Simulation summary

Task: estimate the r2SCAN+rVV10 result for triclinic C16H14Cu2I2S2 in P-1.
Answer: mean electron effective mass 19.00 electron masses

Task: estimate the r2SCAN+rVV10 result for Tl3LaCe2Se6 in C2/m.
Answer: mean electron effective mass 15.00 electron masses

Task: estimate the r2SCAN+U result for orthorhombic Y2MoO5 in Pnma.
Answer: mean electron effective mass 2.10 electron masses

Task: estimate the r2SCAN+rVV10 result for Cs2NaLuI6 in Fm-3m.
Answer: mean electron effective mass 1.20 electron masses

Q: What does r2SCAN+rVV10 give for triclinic Pb4La2O7 in P-1?
A: The mean electron effective mass is 0.88 electron masses.

Q: What does r2SCAN+U give for monoclinic Cr2F5 in C2/c?
A: The mean electron effective mass is 2.00 electron masses.

Q: What does r2SCAN give for monoclinic CuC2N8·H2O in C2/c?
A: The mean electron effective mass is 20.00 electron masses.

Q: What does r2SCAN+U give for orthorhombic MnAsO4 in Pnma?
A: The mean electron effective mass is 1.60 electron masses.